gaseous AsH2(hmds)⁻, doublet, in loosely held pieces, anion of: (bis(trimethylsilyl)amino)arsine | ωB97X-D3(BJ) | q_Hirshfeld(As): -0.09 e | Hirshfeld spin population on the As atom: 0.71